First-principles data

* Tl<sub>2</sub>CdSnSe<sub>4</sub> [I-42m]: r2SCAN+rVV10 field gradient Vzz (Se) 25.3 ×10²¹ V/m², field gradient's asymmetry (Se) 0.49
* Cd(N<sub>2</sub>H<sub>5</sub>)<sub>2</sub>(SO<sub>4</sub>)<sub>2</sub> [P-1]: r2SCAN+rVV10 field gradient Vzz (Cd) -9.76 ×10²¹ V/m², field gradient's asymmetry (Cd) 0.47, field gradient Vzz (S) 0.34 ×10²¹ V/m², field gradient's asymmetry (S) 0.55, quadrupole coupling size (S) 0.565 MHz, highest NQR line (S) 0.296 MHz
* Pt(NH3)4Cl2·4NH3 [P21/c]: r2SCAN+rVV10 field gradient Vzz (Cl) -0.91 ×10²¹ V/m², field gradient's asymmetry (Cl) 0.53, quadrupole coupling size (Cl) 1.80 MHz, highest NQR line (Cl) 0.942 MHz
* BaSrMgAsP [Cmc21]: r2SCAN+rVV10 field gradient Vzz (As) 8.93 ×10²¹ V/m², field gradient's asymmetry (As) 0.79, quadrupole coupling size (As) 67.1 MHz, highest NQR line (As) 36.9 MHz, field gradient Vzz (P) -2.20 ×10²¹ V/m², field gradient's asymmetry (P) 0.56
* YAuZn [Pnma]: DFT (r2SCAN) field gradient Vzz (Y) 1.35 ×10²¹ V/m², field gradient's asymmetry (Y) 0.29, field gradient Vzz (Zn) 7.08 ×10²¹ V/m², field gradient's asymmetry (Zn) 0.02, quadrupole coupling size (Zn) 20.9 MHz, highest NQR line (Zn) 6.27 MHz
* Ni3Pb2S2 [R-3m]: DFT (r2SCAN) field gradient Vzz (Ni) -1.61 ×10²¹ V/m², field gradient's asymmetry (Ni) 0.81, quadrupole coupling size (Ni) 6.32 MHz, highest NQR line (Ni) 3.48 MHz, field gradient Vzz (S) -1.24 ×10²¹ V/m², field gradient's asymmetry (S) 0.00
* Ca<sub>3</sub>ScSe<sub>4</sub> [P4/mmm]: DFT (r2SCAN) field gradient Vzz (Sc) -1.69 ×10²¹ V/m², field gradient's asymmetry (Sc) 0.00, quadrupole coupling size (Sc) 9.00 MHz, highest NQR line (Sc) 1.93 MHz
* ZnTiV(PO4)3 [Cc]: r2SCAN+U field gradient Vzz (Zn) -2.42 ×10²¹ V/m², field gradient's asymmetry (Zn) 0.34, quadrupole coupling size (Zn) 7.14 MHz, highest NQR line (Zn) 2.09 MHz, field gradient Vzz (Ti) -0.49 ×10²¹ V/m², field gradient's asymmetry (Ti) 0.58
* Sc<sub>2</sub>Co<sub>4</sub>Ga<sub>3</sub> [C2/m]: DFT (r2SCAN) field gradient Vzz (Sc) 1.70 ×10²¹ V/m², field gradient's asymmetry (Sc) 0.06, quadrupole coupling size (Sc) 9.06 MHz, highest NQR line (Sc) 1.94 MHz
* KNaPdCl<sub>6</sub> [P312]: r2SCAN+rVV10 field gradient Vzz (K) -0.79 ×10²¹ V/m², field gradient's asymmetry (K) 0.00, quadrupole coupling size (K) 1.15 MHz, highest NQR line (K) 0.574 MHz, field gradient Vzz (Na) 0.54 ×10²¹ V/m², field gradient's asymmetry (Na) 0.00
* Sc2Pd2Si [C2/c]: DFT (r2SCAN) field gradient Vzz (Sc) -2.20 ×10²¹ V/m², field gradient's asymmetry (Sc) 0.52, quadrupole coupling size (Sc) 11.7 MHz, highest NQR line (Sc) 2.44 MHz, field gradient Vzz (Pd) 12.4 ×10²¹ V/m², field gradient's asymmetry (Pd) 0.53
* CeY<sub>2</sub>Cu<sub>2</sub>Al<sub>7</sub> [R-3m]: DFT (r2SCAN) field gradient Vzz (Y) 0.33 ×10²¹ V/m², field gradient's asymmetry (Y) 0.00, field gradient Vzz (Cu) -0.56 ×10²¹ V/m², field gradient's asymmetry (Cu) 0.00, quadrupole coupling size (Cu) 2.96 MHz, highest NQR line (Cu) 1.48 MHz
* Fr<sub>2</sub>LiEuBr<sub>6</sub> [Fm-3m]: r2SCAN+rVV10 field gradient Vzz (Fr) -0.47 ×10²¹ V/m², field gradient's asymmetry (Fr) 0.00, field gradient Vzz (Li) 0.00 ×10²¹ V/m², field gradient Vzz (Br) 10.5 ×10²¹ V/m², field gradient's asymmetry (Br) 0.22, quadrupole coupling size (Br) 78.2 MHz
* La<sub>3</sub>RhO<sub>6</sub> [R-3]: DFT (r2SCAN) field gradient Vzz (La) -8.23 ×10²¹ V/m², field gradient's asymmetry (La) 0.39, quadrupole coupling size (La) 41.0 MHz, highest NQR line (La) 8.65 MHz
* gamma-CaCl<sub>2</sub>·4H<sub>2</sub>O: r2SCAN+rVV10 field gradient Vzz (Ca) 2.88 ×10²¹ V/m², field gradient's asymmetry (Ca) 0.46, quadrupole coupling size (Ca) 2.84 MHz, highest NQR line (Ca) 0.595 MHz, field gradient Vzz (Cl) -1.83 ×10²¹ V/m², field gradient's asymmetry (Cl) 0.54
* sanguite (KCuCl<sub>3</sub>): r2SCAN+U field gradient Vzz (K) -1.41 ×10²¹ V/m², field gradient's asymmetry (K) 0.82, quadrupole coupling size (K) 2.05 MHz, highest NQR line (K) 1.14 MHz, field gradient Vzz (Cu) -13.0 ×10²¹ V/m², field gradient's asymmetry (Cu) 0.03
* CaIr4Si3 [P4/mmm]: DFT (r2SCAN) field gradient Vzz (Ca) -2.86 ×10²¹ V/m², field gradient's asymmetry (Ca) 0.00, quadrupole coupling size (Ca) 2.82 MHz, highest NQR line (Ca) 0.604 MHz
* V3Al2 [C2/c]: DFT (r2SCAN) field gradient Vzz (Al) 1.03 ×10²¹ V/m², field gradient's asymmetry (Al) 0.49, quadrupole coupling size (Al) 3.65 MHz, highest NQR line (Al) 1.05 MHz
* ZrCuIn<sub>2</sub> [P4/mmm]: DFT (r2SCAN) field gradient Vzz (Zr) 1.07 ×10²¹ V/m², field gradient's asymmetry (Zr) 0.00, quadrupole coupling size (Zr) 4.56 MHz, highest NQR line (Zr) 1.37 MHz, field gradient Vzz (Cu) 2.41 ×10²¹ V/m², field gradient's asymmetry (Cu) 0.00
* La<sub>2</sub>Cu<sub>4</sub>Zn<sub>3</sub>Al [P-4m2]: DFT (r2SCAN) field gradient Vzz (La) 2.45 ×10²¹ V/m², field gradient's asymmetry (La) 0.75, quadrupole coupling size (La) 12.2 MHz, highest NQR line (La) 2.46 MHz, field gradient Vzz (Al) -0.61 ×10²¹ V/m², field gradient's asymmetry (Al) 0.00
* Ba<sub>3</sub>ZnRuIrO<sub>9</sub> [P-3m1]: DFT (r2SCAN) field gradient Vzz (Ru) -0.85 ×10²¹ V/m², field gradient's asymmetry (Ru) 0.32, quadrupole coupling size (Ru) 9.40 MHz, highest NQR line (Ru) 2.77 MHz
* CrSb(PO<sub>4</sub>)<sub>2</sub> [P2<sub>1</sub>/m]: r2SCAN+U field gradient Vzz (Cr) -2.80 ×10²¹ V/m², field gradient's asymmetry (Cr) 0.56, quadrupole coupling size (Cr) 10.2 MHz, highest NQR line (Cr) 5.34 MHz, field gradient Vzz (Sb) -27.3 ×10²¹ V/m², field gradient's asymmetry (Sb) 0.29
* Y<sub>3</sub>Mg<sub>2</sub>Cu<sub>3</sub> [P6<sub>3</sub>/mcm]: DFT (r2SCAN) field gradient Vzz (Cu) 3.03 ×10²¹ V/m², field gradient's asymmetry (Cu) 0.29, quadrupole coupling size (Cu) 16.1 MHz, highest NQR line (Cu) 8.18 MHz
* Li2PoO3 [Cmme]: r2SCAN+rVV10 field gradient Vzz (Li) -0.035 ×10²¹ V/m², field gradient's asymmetry (Li) 0.11, quadrupole coupling size (Li) 0.034 MHz, highest NQR line (Li) 0.017 MHz, field gradient Vzz (Po) -80.1 ×10²¹ V/m², field gradient's asymmetry (Po) 0.76